- As2Se2S in C2/m: r2SCAN+rVV10 formation energy per atom -0.12 eV per atom
- monoclinic S3Si in Cm: r2SCAN+rVV10 mean atomic volume 23.9 Å³/atom